Simulation summary

* gas-phase dissociation Zr(NMe2)(OH)⁻ → Zr(OH)⁻ + NMe2: ωB97M-V//ωB97X-D3(BJ) (remark: not checked against measurements) energy change on dissociation at 0 K 3.70 eV
* gas-phase dissociation 2-C4F6⁻ → CF3CC + CF3⁻, parent molecule: hexafluoro-2-butyne: ωB97M-V//ωB97X-D3(BJ) (remark: not checked against measurements) energy change on dissociation at 0 K 4.58 eV